Computed values

1. Pt(PF$_{3}$)$_{2}$ dissociation into Pt(PF$_{3}$) and PF$_{3}$ on the Si-terminated (011) surface of PtSi (lattice axes b < a < c): RPBE//rev-vdW-DF2 (remark: this method puts whole depositions too far uphill) ΔE of reaction with adsorbates at infinite separation 0.62 eV
2. amorphous InGaZnO4, Ga atom (bonded to 4 O; 3.57 Å from the defect) at an O vacancy (charge 0; the missing O was bonded to 1 Ga and 2 Zn; nearest metals Ga at 1.5 Å, Zn at 1.5 Å, Zn at 2.2 Å, Ga at 3.2 Å and Ga at 3.6 Å): LAK on r²SCAN geometries (remark: such values missed their lab check; a learned potential made the glass) C_Q (e²qQ/h) of ⁷¹Ga 21.0 MHz
3. bare ($\bar{1}$11)-oriented monoclinic HfO$_{2}$ surface, ordered monolayer of the phosphonic acid C11H25O3P (R-PO(OH)2 → RPO3H* + H*, R = undecyl, H* on a surface anion), areal density 2.29 nm⁻², 1-molecule supercell: optB88-vdW on rev-vdW-DF2 geometries (remark: this kind of calculation missed its lab check; such changes were mostly too negative; protons moved, so the layer isn't quite the equation's product) coating-induced work function change Δφ from the vacuum level shift under flat-band conditions -1.35 eV
4. gaseous MoO2Cl2(SMe2), name: dichloro(dimethyl sulfide)dioxomolybdenum: ωB97M-V//ωB97X-D3(BJ) S 3p AO contribution to the ionized MO (vertical ionization) 55 %, Cl 3p AO contribution to the ionized MO (vertical ionization) 24 %, O 2p AO contribution to the ionized MO (vertical ionization) 8 %, H 1s AO contribution to the ionized MO (vertical ionization) 7 %, root-mean-square (RMS) radius of the orbital from which the electron is removed in vertical ionization 2.2 Å
5. an adatom of Pt on free-standing monolayer 2H-MoS2: HSE06 (remark: such sites, shapes and spins missed their lab check) μ$_{spin}$, net, at charge +1 1 Bohr magnetons, minimum Pt–S distance for defect charge +1 2.31 Å, Pt atom height h relative to the outer atomic plane of the sheet at charge +1 1.26 Å, Bader charge of Pt for the defect in charge state +1 0.16 e, μ$_{spin}$, net, at charge 0 0.0 Bohr magnetons, minimum Pt–S distance for defect charge 0 2.29 Å
6. amorphous In-Ga-Zn-O (In:Ga:Zn = 1:3:6), Ga atom (bonded to 4 O; 3.53 Å from the defect) at an O vacancy (charge 0; the missing O was bonded to 1 In, 1 Ga and 2 Zn; nearest metals Ga at 1.7 Å, Zn at 1.7 Å, Zn at 1.9 Å, In at 2.8 Å and Ga at 3.5 Å): LAK on r²SCAN geometries (remark: such values missed their lab check; a learned potential made the glass) C_Q (e²qQ/h) of ⁷¹Ga 20.7 MHz
7. wurtzite Al$_{0.583}$Mg$_{0.208}$Ti$_{0.208}$N, 180° domain wall, (11$\bar{2}$0) wall plane, {11-20} inversion domain boundary, 240 sites, one random draw of the alloy disorder: HSE06 on r²SCAN+rVV10 geometries (remark: not checked against measurements) domain wall energy 214 mJ/m², mean areal energy barrier for flat-wall motion over one step 202 mJ/m²
8. zinc-blende GaAs (F-43m), Br on As's site, with the pure elements as reservoirs: HSE06 (remark: not converged with the cell's size; not checked against measurements) formation energy in the +1 charge state with the Fermi level at the valence band maximum 1.14 eV
9. perovskite compound SrTiO$_{3}$, (001) film clamped to the lattice of SrMoO3, space group Ima2: PBEsol (remark: not checked against measurements) lowest zone-centre optical mode frequency (20-atom cell, LO–TO splitting neglected) 45 cm-1, highest zone-centre optical phonon frequency in the 20-atom cell without LO-TO splitting 810 cm-1
10. ordered Hf$_{0.5}$Zr$_{0.5}$O$_{2}$ (Pc), H–O complex ($\mathrm{H_{i}}$–$\mathrm{O_{i}}$), polar orthorhombic phase, Hf and Zr in alternate (001) planes, charge -3, atom: Hf with 8 O at 2.07 to 2.35 Å, 2.1 Å from the defect: HSE06 ΔSCF on r²SCAN geometries (remark: such values missed their lab check, which had only other elements; the frozen core may make Hf's shifts 10 to 20% too large) E$_{B}$(Hf 4f) − E$_{B}$(Hf 4f, perfect crystal) -0.79 eV
11. Al$_{3}$Ni (Pnma), Al monovacancy: r2SCAN (remark: this method missed its lab check on diffusion in compounds) c-direction migration barrier E$_{m}$ (reference: lowest metastable intermediate on the path) 0.36 eV
12. gas-phase reaction GaBr3(NH3) → GaBr3 + NH3: a collision-limit estimate on PBE0-D3(BJ) (remark: not checked against measurements) upper limit of log10 k∞ (k∞ in s⁻¹) at 200 °C 4.0, upper limit of log10 k∞ (k∞ in s⁻¹) at 300 °C 6.3, upper limit of log10 k∞ (k∞ in s⁻¹) at 400 °C 7.9
13. aqueous-phase conversion of [Cd(NO$_{3}$)(H$_{2}$O)$_{5}$]⁺ to [Cd(NO$_{3}$)(OH)(H$_{2}$O)$_{4}$] with release of H⁺, ligand, in any protonation state: nitrate: r²SCAN-D4/SMD//B3LYP-D4 with 12 explicit outer waters (remark: the same calculation in ωB97M-V/SMD missed its lab check; the method's mean absolute error on like measurements is 2.6 log units; a species may have a lower form) pKa (25 °C) 7.9
14. H-terminated Si(110) (one H per top Si atom) with 3.2 HF per nm² adsorbed, 1.25 nm^2 surface supercell: r²SCAN+rVV10 (remark: a rebuilt layer, which a real surface needn't reach; this method missed its lab check on level shifts) vacuum-level shift ΔE$_{vac}$ from the unmodified surface, with the slab-interior potential as reference 0.39 eV
15. HfCl$_{3}$···SiCl(OSiH$_{3}$)$_{3}$ product complex formed from HfCl$_{4}$ and Si(OSiH$_{3}$)$_{3}$ in the gas phase, doublet; second reactant: a molecular model of an E′ centre, which is a threefold Si with an unpaired electron; surface modeled: silica: ωB97M-V//ωB97X-D3(BJ) (remark: not checked against measurements; strong spin-orbit coupling is left out) enthalpy change from the free reactants at 298 K -68.0 kJ mol⁻¹
16. SiPh(OMe)3 adsorbed on 4H-SiC(0001), with one OH on each top Si atom, coverage 0.56 × 10¹⁴ cm⁻², molecular state: r²SCAN+rVV10 (remark: an idealized termination) net atoms-in-molecules (Bader) charge on the adsorbate 0.06 e, vacuum energy level shift on adsorption -0.46 eV